transition-state theory on rev-vdW-DF2//r2SCAN+rVV10 run on clean TiN (100) facet, bis(ethylbenzene)molybdenum adsorbed on a full inhibitor layer of butanal (bound by butanal → C4H7O* + ½ H2; 5.6 per nm²), A = 1.78 nm², P = 10 Pa (remark: not checked against measurements; its electronic state is in doubt; with estimated vibrations) finished: log10 of the equilibrium fractional coverage by the intact molecule, ignoring reactions (250 °C) = -9.9
scalar-relativistic r2SCAN run on isolated neutral Fe–Sn atom pair, lowest electronic state found, positive when Sn carries the partial positive charge finished: dipole moment (1.3 Å apart) = -1.28 D, dipole moment (1.4 Å apart) = 0.52 D, dipole moment (1.5 Å apart) = 0.30 D, dipole moment (1.6 Å apart) = 0.03 D, dipole moment (1.8 Å apart) = -1.00 D, dipole moment (2 Å apart) = -1.25 D
PBEsol on rescaled r2SCAN geometries run on hexagonal Ru (P6₃/mmc), self-supporting film (orientation (101̄0), thickness 1.41 nm), conduction along [0001] at 300 K, 12 layers of atoms, each face ending in Ru and cut 0.78 Å above the layer beneath (remark: not checked against measurements; functionals differ widely on its moments) finished: ballistic conductance per width = 19.7 G₀/nm, ballistic conductance per cross-sectional area = 1.09 ×10¹⁵ S/m², ratio to the bulk's ballistic conductance per area = 0.645, ratio to the bulk's conductivity (at the same constant relaxation time) = 0.362, share of the ballistic conductance in the majority spin channel = 54 %
LAK ΔSCF on r2SCAN geometries run on amorphous indium gallium oxide with an atomic In:Ga ratio of 1:2, metal with a share of the trapped electrons at an O vacancy holding one H (charge -1; with two electrons trapped on metals) (remark: not checked against measurements; a learned potential made the glass; without the cell's charged background, about 0.2 eV higher per unit of positive charge; some sites may ionize in a larger cell; most sites are probably less stable than at charge +1) finished: core-level In 3d binding-energy shift (relative to its element's mean in the defect-free film, mean over 8 sites where that is In) = -0.49 eV, core-level In 3d binding-energy shift (relative to its element's mean in the defect-free film, lowest of 8 sites where that is In) = -1.05 eV, core-level In 3d binding-energy shift (relative to its element's mean in the defect-free film, highest of 8 sites where that is In) = 0.08 eV
PBEsol on r2SCAN+rVV10 geometries run on a free-standing (-101) film of 8 cation layers cut from monoclinic (P21/c) Hf0.5Zr0.5O2, Hf and Zr in alternate planes, with 2 × (O replaced by 2 F) on each face per 35 Å² cell (remark: not checked against measurements) finished: surface energy (mean of both faces, relative to the crystal and free HF and H2O at 0 K) = -0.5 J/m², energy relative to the bulk monoclinic (P21/c) phase and free HF and H2O at 0 K = -122.9 meV per cation, energy change from the bare film (per O replaced by 2 F, taking up HF and giving off H2O, negative if favorable) = -2.025 eV, magnitude of the difference between its faces' vacuum levels = 0.00 eV
r²SCAN run on amorphous indium gallium oxide with an atomic In:Ga ratio of 1:1, O atom (neighbours Ga at 1.92 Å (which has 4 O), Ga at 1.97 Å (4 O), In at 2.26 Å (4 O); 2.54 Å from the defect) at an O vacancy (charge +1; the missing O was bonded to 3 In and 1 Ga; nearest metals In at 1.9 Å, In at 2.1 Å, Ga at 2.4 Å, In at 2.6 Å and In at 3.8 Å) (remark: a learned potential made the glass; this form is never the stable one in HSE06) finished: net s spin on the atom (in its PAW sphere) = 0.006 electrons, net p spin on the atom (in its PAW sphere) = 0.053 electrons
r²SCAN run on Gd-doped wurtzite AlN with Gd on 16.7% of cation sites, film orientation (0001), -1% biaxial strain, Al₄₀Gd₈N₄₈ simulation cell, one quasi-random structure (remark: the same calculation in HSE06 missed its lab check; 4f levels left out) finished: theoretical band gap (counting any defect levels) = 3.8 eV
rev-vdW-DF2//r2SCAN+rVV10 run on FeCl₂ surface with (101̄4) orientation, reaction Fe* + 2 Cl* + 2 Hacac(g) → Fe vacancy + Fe(acac)2(g) + 2 HCl(g) at a top Fe atom (originally bonded to 5 Cl), 1.50 nm² slab cell (remark: r2SCAN+rVV10 missed its lab check on which materials etch; includes a rearrangement of the surface; its electronic state is in doubt; the vacancy's form may be peculiar to r2SCAN+rVV10) finished: overall reaction energy per atom removed = 1.06 eV
HSE06-D3(BJ)//r2SCAN+rVV10 run on amorphous Si3N4 with 4.3 NH2 and 4.3 NH per nm², reaction N-H* + MoCl5 → N-MoCl4* + HCl at a full inhibitor layer of methanesulfonic acid (bound by MeSO3H + NH2* → CH3SO3* + NH3; 3.4 per nm²), 1.16 nm² cell (remark: not checked against measurements; its edge-sharing tetrahedra may be unusually reactive; one patch of a glass that a learned potential made; the slab has a lower form) finished: reaction energy (from the separated reactants to the adsorbed products) = -0.68 eV, reaction energy (from the separated reactants to the separated products) = -0.30 eV
CCSD(T)//ωB97X-D3(BJ) run on vapor-phase elimination of atomic H from SiH₂(OH) to give SiH(OH) (remark: not checked against measurements) finished: bond dissociation energy at 0 K = 2.34 eV
optB88-vdW//rev-vdW-DF2 run on elementary step CH₃CCHCCH₂* → CH₃CCHCCH* + H* at the Al/Co-terminated (110) surface of CoAl (remark: not checked against measurements) finished: reaction energy (each species adsorbed separately) = -0.63 eV
optB88-vdW//r2SCAN+rVV10 run on a-HfO₂ slab with 6.7 surface OH per nm², dichlorobis(cyclopentadienyl)hafnium adsorbed on a full inhibitor layer of bis(dimethylamino)dimethylsilane (bound by SiMe2(NMe2)2 + H* → SiC4H12N* + C2H7N; 1.7 per nm²), in-plane cell area 1.19 nm² (remark: not checked against measurements; one patch of a glass that a learned potential made) finished: molecular adsorption energy (negative if bound) = -0.89 eV
binary-encounter-Bethe (BEB) theory on Hartree-Fock orbitals with an ωB97M-V threshold run on gaseous Si(iPr)Cl3, name: trichloro(isopropyl)silane (remark: not checked against measurements) finished: total electron-impact ionization cross section at 100 eV = 18.5 Å², total electron-impact ionization cross section at 200 eV = 14.5 Å², total electron-impact ionization cross section at 500 eV = 8.38 Å², total electron-impact ionization cross section at 1000 eV = 5.04 Å²
r2SCAN ΔSCF on r2SCAN+rVV10 geometries run on hydroxylated monoclinic ZrO2(-111), with 4.5 bridging OH per nm², surface Zr atom (bonded to 6 O, and to O of the adsorbate; 1.8 Å below the adsorbate-free surface's top heavy atom; one of 2 alike) beside reacted HCOOH (split into CHO2 (on Zr) and H (on O)), coverage 0.75 per nm² (remark: its lab check passed, but had no case like this; other products may be lower; less sure for a transition metal in a compound) finished: core-level Zr 3d5/2 binding-energy shift (relative to the substrate's own line) = 0.13 eV, initial-state part of the Zr 3d5/2 shift (relative to the substrate's own line) = 0.05 eV, final-state (screening) part of the Zr 3d5/2 shift (relative to the substrate's own line) = 0.08 eV
r2SCAN ΔSCF run on non-crystalline InGaZnO₄ formed by cooling at 3 kelvin per picosecond, Ga atom (neighbours O at 1.79, 1.83 and 1.89 Å; H at 1.58 Å; nearest metal Zn at 2.90 Å; 1.58 Å from the defect) at interstitial H (charge -1; as H on metal; nearest metals Ga at 1.6 Å, Zn at 2.0 Å, Ga at 2.7 Å, Ga at 2.8 Å and Zn at 3.0 Å) (remark: not checked against measurements; a learned potential made the glass; usually not the lowest form at this charge; without the cell's charged background, about 0.2 eV higher per unit of positive charge) finished: core-level Ga 2p binding-energy shift (relative to its element's mean in the defect-free film) = -0.21 eV
r2SCAN+rVV10//rev-vdW-DF2 run on SiClN(CH₃)₂ adsorbed at the Si-terminated (011) face of MnP-structured RhSi, with axes b < a < c (remark: the same calculation in rev-vdW-DF2 missed its lab check) finished: formation energy (against CH4(g), NH3(g), SiH4(g), HCl(g) and H2(g)) = -1.33 eV
r²SCAN run on In-Ga-Zn oxide (amorphous, 3:2:1 metal atomic ratio), In atom (neighbours O at 2.13, 2.16, 2.16 and 2.26 Å; H at 2.32 Å; nearest metal In at 3.20 Å; 2.0 Å from the defect) at an O vacancy holding one H (charge 0; as H on metal; the missing O was bonded to 3 In; nearest metals In at 2.0 Å, In at 2.3 Å, In at 2.5 Å, In at 3.0 Å and In at 3.5 Å) (remark: a learned potential made the glass; it may ionize in a larger cell; this form is never the stable one in HSE06) finished: net s spin on the atom (in its PAW sphere) = 0.053 electrons, net p spin on the atom (in its PAW sphere) = 0.028 electrons, net d spin on the atom (in its PAW sphere) = 0.004 electrons
r²SCAN run on Mo at the Σ5 (210)[001] symmetric tilt grain boundary in bcc W, one solute atom per 0.90 nm² (remark: not checked against measurements) finished: free-surface segregation energy from a substitutional site in bulk W (negative if bound) (solute at its most stable site on either fracture surface) = -0.56 eV
r2SCAN+rVV10 run on ZnEt2 adsorbed on bare Ir(111), coverage 0.98 per nm², reacted: split into ZnC2H5 (on Ir) and C2H5 (on Ir), 1 Zn-C bond opened finished: shortest bond from adsorbate Zn to surface Ir = 2.58 Å, shortest bond from adsorbate C to surface Ir = 2.12 Å
ωB97M-V//ωB97X-D3(BJ) run on gas-phase dissociation Hf(EtCp)(NMe2)2⁺ (rearranged) → Hf(NMe2)2⁺ + EtCp (remark: not checked against measurements) finished: dissociation energy at 0 K = 5.18 eV
r2SCAN + T-matrix and Boltzmann transport run on wurtzite ZnO, substitutional Nb impurity at the Zn site, +3 charge state, 1 × 10²⁰ defects per cm³, excluding phonon scattering by free carriers (remark: this method missed its lab check on dopants that give free carriers; the defect's scattering is probably a little low; the change in the bonds probably reaches beyond the atoms calculated) finished: mean phonon-defect scattering rate (1.5 THz) = 27 ns⁻¹, mean phonon-defect scattering rate (2 THz) = 70 ns⁻¹, mean phonon-defect scattering rate (3 THz) = 110 ns⁻¹, mean phonon-defect scattering rate (4 THz) = 100 ns⁻¹
DD-r2SCAN + one-dimensional multiphonon theory with HSE06 coupling run on CuAu-type In₀.₅Ga₀.₅As, substitutional Pt impurity at the Ga site, total magnetic moment 1 μB for q = 0 and 0 μB for q = -1 (remark: other routes probably dominate; such values missed their lab check badly, and real capture can be far faster) finished: direct multiphonon capture cross-section at 300 K (electron capture at charge 0) = 3.5e-21 cm²
HSE06 on r2SCAN geometries run on amorphous In-Ga-Zn oxide (In:Ga:Zn = 10:1:1), O atom (bonded to 3 In at 2.02 to 2.13 Å), defect-free, quenched sample 2 (remark: such values missed their lab check; a learned potential made the glass) finished: quadrupole coupling C_Q of ¹⁷O = 4.83 MHz
r2SCAN+rVV10 run on Pca2₁ ZrO₂ with 18.8% Al on cation sites, compensated by vacancies on 4.69% of O sites, relaxed lattice parameters and positions (zero stress), one Zr₂₆Al₆O₆₁ SQS, no configurational averaging (remark: the polar phase is strongly distorted) finished: mean Born effective charge of Al = 3.28 e, mean Born effective charge of Zr = 5.22 e, mean Born effective charge of O = -2.55 e
PBEsol (partly with r2SCAN force constants) + T-matrix and Boltzmann transport run on zinc-blende GaAs (F4̄3m), F interstitial, -1 charge state, 1 × 10²⁰ defects per cm³, excluding phonon scattering by free carriers (remark: the same calculation in r2SCAN missed its lab check on dopants that give free carriers; the defect's scattering is probably a little low) finished: lattice thermal conductivity at 300 K (with only the defect's force-constant change, as if it had no mass) = 21.8 W/(m K)
CCSD(T)//ωB97X-D3(BJ) run on GeH₂(SH) + H⁺ + 2e⁻ channel in the electron ionization of gas-phase GeH₃(SH) (remark: not checked against measurements) finished: thermochemical threshold energy at 0 K = 17.08 eV
PBE0-D3(BJ)//ωB97X-D3(BJ) run on vapor-phase elimination of atomic Cl from MoSCl₄ to give MoSCl₃ (remark: not checked against measurements) finished: bond dissociation energy at 0 K = 2.17 eV
r2SCAN+rVV10 run on Au_5 on unpassivated Si(100) p(2×2) (buckled-dimer reconstruction), energetically preferred 3D or upright adsorption geometry finished: shortest Au-Au distance within the cluster = 2.73 Å, shortest distance to a surface Si atom = 2.29 Å, net Bader charge on the cluster = -2.25 e, net Hirshfeld spin moment on the cluster = 0.0 μB, adhesion energy against the free cluster frozen in this shape (positive if bound) = 10.23 eV
HSE06 on r2SCAN geometries run on In-Ga-Zn oxide (amorphous, 2:1:2 metal atomic ratio), Zn atom (bonded to 4 O; 2.98 Å from the defect) at interstitial H (charge -1; as H on metal; nearest metals Ga at 1.7 Å, Ga at 1.8 Å, In at 2.7 Å, Zn at 3.0 Å and Ga at 3.3 Å) (remark: such values missed their lab check; a learned potential made the glass; usually not the lowest form at this charge) finished: quadrupole coupling C_Q of ⁶⁷Zn = -31.5 MHz
r2SCAN+rVV10 run on TiCp2Cl2 adsorbed on α-cristobalite SiO2(101) with 4.9 single silanols per nm², coverage 0.61 per nm², intact finished: net Bader charge on the adsorbate = 0.07 e, vacuum level shift on adsorption = -1.06 eV
PBE0-D3(BJ) run on gaseous Ga(NEt2)3 finished: Ga-N distance (centre to ligand) = 1.827 Å, intrinsic atomic orbital charge on the central Ga = 0.87 e, Bader charge on the central Ga = 1.65 e
RPBE//rev-vdW-DF2 run on reaction Mo(CH2CHCH2)Cp(CO)2(g) + 9 H2O2(g) → Mo(s) + 10 CO2(g) + 14 H2(g) (remark: this method missed its lab check, putting depositions too far uphill) finished: electronic reaction energy = -24.95 eV, reaction free energy with each gas at 1 bar (200 °C) = -35.29 eV, reaction free energy with each gas at 1 bar (300 °C) = -36.90 eV, reaction free energy with each gas at 1 bar (400 °C) = -38.53 eV